Calculated properties

## Al2InGaPSb3 [Amm2]
PBEsol results
lowest optical phonon frequency at Γ (imaginary shown as negative): 26.45 cm^-1